Simulation summary

AlB2-type TaB$_2$, (11$\bar{2}$0) surface plane, thickness t = 7.7 Å
functional: GGA-PBEsol
N(E) within ~0.2 eV of E$_F$: 0.233 states/eV per atom

tetragonal BaPt$_2$Zn$_4$ in P4$_2$/mnm, tetragonal, (100) surface plane, thickness t = 7.9 Å
functional: GGA-PBEsol
N(E) within ~0.2 eV of E$_F$: 0.380 states/eV per atom

ScZr4N5, (110) film, about 10 Å thick ({210} on the underlying cubic axes)
functional: r²SCAN
N(E) within ~0.2 eV of E$_F$: 0.335 states/eV per atom

tetragonal LaRhBN in P4/nmm, tetragonal, (001) surface plane, thickness t = 14.9 Å
functional: GGA-PBEsol
N(E) within ~0.2 eV of E$_F$: 0.239 states/eV per atom